Computed values

Task: estimate the DFT-r2SCAN result for K2CaPdF6 (potassium calcium palladium fluoride) in R-3.
Answer: calculated least direct gap 2.58 eV

Q: What does r2SCANh give for Be2GeN4Si in I-4?
A: The calculated least direct gap is 4.88 eV, the density is 4.18 g/cm³ and the energy above competing phases is 7 meV/atom.

Q: What does r2SCAN+U give for CoF3 (cobalt fluoride) in Pnma?
A: The calculated least direct gap is 2.42 eV.

Q: What does DFT-HSE06 give for Fe3Li2O8Sb in Cm?
A: The calculated least direct gap is 3.04 eV, the density is 4.81 g/cm³ and the energy above competing phases is 73 meV/atom.